Computed values

At the HSE06 fit to orders, Monte Carlo level, NiRuTaO₆ (space group Cmmm, no. 65) (transition: Curie) shows a Curie temperature by the fit to orders in HSE06 of 157 K.
At the HSE06 hybrid DFT level, MgSiN₂ (magnesium silicon nitride) (space group R3̄m, no. 166) shows a calculated band gap of 5.79 eV. In experiments on MgSiN2 (Pna21), the band gap is 5.6 eV (X-ray emission and absorption).
According to r2SCAN+rVV10, TiVO4(NO3) (space group Pmmn) has a calculated least direct gap of 2.57 eV.
According to r2SCAN meta-GGA, ReIr₂ (space group I4₁/amd, no. 141) has a shear modulus of 237 GPa and a Young's modulus of 589 GPa.
At the r2SCAN meta-GGA level, TiCrAs (space group Pnma, no. 62) shows a volume of 14.9 Å³ per atom.
At the r2SCAN meta-GGA level, a (110) slab of Mn₂Cu (space group I4/mmm, no. 139) shows a surface energy of 1.72 J/m².
At the r2SCAN meta-GGA level, MgVSiO₄ (space group P4₁22, no. 91) shows a largest atomic moment of 2.07 μB, a magnetisation of 0.00 T and a lead of parallel spins over the best other order of -290 meV per magnetic atom.
At the r2SCAN meta-GGA level, Cs2XeF6 (space group Cmce) shows a formation energy of -1.56 eV per atom.
According to r2SCAN+rVV10, SnP2S7 (space group P2/c) has a calculated band gap of 1.29 eV.
At the r2SCAN meta-GGA level, GeIrO₄ (space group Cmmm, no. 65) shows a volume of 10.1 Å³ per atom.
At the r2SCAN meta-GGA level, LiTi9Co2C9 (space group P4/mmm) shows a bulk modulus of 213 GPa.
At the HSE06 hybrid DFT level, ordered Mg₀.₅Cd₀.₅S (space group Pna2₁, no. 33) shows a calculated band gap of 3.37 eV.
According to r2SCAN meta-GGA, a (0001) slab of RbAl(SeO₄)₂ (space group P3̄, no. 147) has an ionization potential of 6.17 eV.
According to r2SCAN meta-GGA, B1 hafnium(IV) carbide has a density of 12.66 g/cm³, an energy above competing phases of -79 meV/atom, a cohesive energy of 8.07 eV/atom and a states at Fermi level of 0.12 per eV per atom. Experimentally, HfC (Fm-3m) has a density of 12.7 g/cm³ (cubic) and a cohesive energy of 8.05 eV per atom (cubic, atomization energy from thermochemical data at 298 K).
According to r2SCAN+rVV10, AuNbSe₄ (space group P6₃/mmc, no. 194) has a largest atomic moment of 0.24 μB, a magnetisation of 0.00 T and a size of the spin polarisation at Fermi level of 0.00 %.
According to r2SCAN+rVV10, Ag₄CoS₃ (space group Pc, no. 7) has a formation energy of -0.19 eV per atom.
According to r2SCAN meta-GGA, FeCoAl4 (space group F222) has a volume of 12.8 Å³ per atom.
At the r2SCAN+U level, Li₁₁FeCr₂Ti₄O₁₈ (space group C2/m, no. 12) shows a largest atomic moment of 3.98 μB, a magnetisation of 0.00 T and a lead of parallel spins over the best other order of -43 meV per magnetic atom.
At the HSE06 hybrid DFT level, CdBiAs (space group I2₁2₁2₁, no. 24) shows a calculated band gap of 0.00 eV.
At the revTPSS level, ScNiCuGa (space group F4̄3m, no. 216) shows a density of 7.17 g/cm³ and a states at Fermi level of 0.56 per eV per atom.
According to r2SCAN meta-GGA, DyZr₃N₂ (space group P6₃/mmc, no. 194) has a formation energy of -1.29 eV per atom.
According to r2SCAN+rVV10, Ni2TeS2 (space group P-6m2) has a net magnetic moment of 0.00 μB per atom.
At the r2SCAN+U level, CrO (space group P42/mmc) shows a shear modulus of 39 GPa and a Young's modulus of 109 GPa.
At the r2SCAN+rVV10 level, PtSn₃O₅ (space group P3̄m1, no. 164) shows a density of 8.36 g/cm³, an energy above competing phases of 298 meV/atom, a cohesive energy of 4.83 eV/atom and a states at Fermi level of 0.07 per eV per atom.